crystal	symmetry	system	theory	remark	result
zinc-blende ZnSe	F-43m	F on Se's site, charge +1, F relaxed off the site	r2SCAN	rough, as a distortion around the defect is nearly unstable	F–Zn stretching force constant for the 2 nearest Zn atoms among the neighbors of F and of its initial site 3.1 eV/Å²; F–Zn stretching force constant for the 3rd to 4th nearest Zn among the neighbors of F and of its initial site -0.5 eV/Å²
amorphous indium gallium zinc oxide with an atomic ratio of In:Ga:Zn = 1:3:6	-	H atom (of a hydroxyl; nearest O at 0.987 and 1.75 Å; its O has Ga at 2.00 Å (which has 5 O), Zn at 2.10 Å (4 O), Zn at 2.15 Å (3 O)) at interstitial H (charge -1; as a hydroxyl; nearest metals Zn at 2.6 Å, Zn at 2.6 Å, Zn at 2.6 Å, Ga at 2.6 Å and Zn at 2.8 Å)	LAK on r2SCAN geometries	such values missed their lab check, which had only other elements; a learned potential made the glass; it may ionize in a larger cell; metals trap two of the electrons, and in HSE06 such forms are almost never as stable as charge +1; includes a lasting rearrangement of the glass	electric quadrupole coupling constant C_Q of the ²H nucleus 0.223 MHz; quadrupole asymmetry parameter η 0.03
AlF3/α-AlF3(01-12) with one AlF3 unit added	-	ligand transfer F* + AlCl(CH3)2 → CH3* + AlFCl(CH3), which hands CH3 to the added Al atom (originally bonded to 5 F; already with 1 CH3 in place of as many F), 1.92 nm² supercell	r2SCAN+rVV10	the saddle covers only part of the step	TS Bader partial charge on the reacting F atom -0.92 e; TS Bader partial charge on the reacting C atom -0.74 e
interstitial H near the interface of Si3N4 on Si(111)	-	4.1 Å into the Si from interface 2, bonded to 2 Si at charge +1, bonded to 1 Si at charge -1, Fermi level at the VBM of Si, against H2 molecules	HSE06	one site in one model; not checked against measurements	formation energy (q = +1) 0.63 eV; formation energy (q = 0) 1.49 eV
excess In atom in non-crystalline Zn2SiO4	-	q = +3, mean over supercells	PBEsol on r2SCAN geometries	not checked against measurements; a learned potential made the glass; a lower path may be missing	activation barrier for moving 10 Å from the ground-state site 2.84 eV
the product complex of the gas-phase ligand exchange IrF6 + Ga(CH3)3 → Ir(CH3)F5 + Ga(CH3)2F	-	quartet	ωB97M-V//ωB97X-D3(BJ)	not checked against measurements; strong spin-orbit coupling is left out	enthalpy minus the summed enthalpies of the isolated reactants, all at 298 K -355.7 kJ mol⁻¹
diffusion of the pair of substitutional Cu and a vacancy on Si sites along the (011) twin boundary in MnP-type NiSi	-	-	PBEsol	not checked against measurements	energy change on moving the defect from bulk NiSi to the boundary (negative if energetically favourable) -0.34 eV
pristine (110) face of RuAl	-	ordered monolayer of the phosphonic acid C12H27O3P (R-PO(OH)2 → RPO3H* + ½ H2, R = dodecyl), 3.99 molecules per square nanometre, with 1 in the computational cell	r2SCAN+rVV10 on rev-vdW-DF2 geometries	this kind of calculation missed its lab check; r2SCAN+rVV10's magnetism here may be an artefact; such changes were mostly too negative	ΔΦ -1.90 eV